ωB97X-D3(BJ) predicts that gaseous Hf(NMe2)2(OH)2⁺ (doublet, cation of: bis(dimethylamido)dihydroxohafnium) has a ZPVE of 5.137 eV.

ωB97X-D3(BJ) predicts that gaseous MnO2⁻ (quintet, anion of: manganese dioxide) has a ZPVE of 0.123 eV.